DFT results

Calculations on ScClIBr (C2, no. 5) with DFT (LDA) yield an energy of mixing from ScClI2 and ScClBr2 in the C2/m structure of 3.403 meV/atom.